Simulation summary

Within r2SCAN, LaCuS2 (P3m1, No. 156) is found to have a shear modulus G of 26 GPa and a tensile modulus of 70 GPa.
Within r²SCAN+U, calcite-type FeBO3 is found to have a largest atomic magnetic moment of 4.05 Bohr magnetons, a magnetic polarization J of 0.00 T and an energy advantage of parallel spin alignment over the best alternative arrangement of -111 meV per magnetic atom. Measurements on it find an ordered moment of 4.7 μB (for Fe, 77 K) and a saturation magnetisation of 0.0115 T (300 K, weak net magnetisation of antiferromagnet).